DFT results

## wurtzite zinc(II) oxide (P63mc), silver atom occupying a zinc lattice site complexed with a vacancy on the zinc sublattice (Ag_Zn–V_Zn), charge 0, spin 1/2, about Cs symmetry, nucleus: Zn with 4 O at 1.94 to 2.01 Å, 2.01 Å from the atom with the most spin
r²SCAN on HSE06 geometries results
quadrupole coupling eQVzz/h of ⁶⁷Zn: 15.5 MHz
net spin on the atom (in its Voronoi cell): 0.009 electrons

## 2H-aluminum nitride, germanium atom occupying an aluminum lattice site complexed with a zinc atom occupying an aluminum lattice site (Ge_Al–Zn_Al), charge -1, spin 1/2, about C1 symmetry, nucleus: Zn with 4 N at 2.01 to 2.06 Å, part of the defect, 3.24 Å from the atom with the most spin
HSE results
remark: this charge is never the stable one
quadrupole coupling eQVzz/h of ⁶⁷Zn: 4.51 MHz
field-gradient asymmetry η: 0.66
net spin on the atom (in its Voronoi cell): 0.000 electrons

## IGZO (P2/m), nitrogen atom occupying an oxygen lattice site complexed with a nitrogen atom occupying an oxygen lattice site (N_O–N_O), Ga and Zn ordered in rows, charge +2, spin 1, on the O site with 2 Ga and 2 Zn at a mean 1.99 Å and the O site with 3 In and 1 Zn at a mean 2.12 Å, about C1 symmetry, nucleus: Zn with 3 O at 1.89 to 2.02 Å and 2 N at 2.01 to 2.19 Å, 2.01 Å from the atom with the most spin
PBEsol on HSE06 geometries results
remark: the ground state is unsure
quadrupole coupling eQVzz/h of ⁶⁷Zn: -28.5 MHz
net spin on the atom (in its Voronoi cell): 0.054 electrons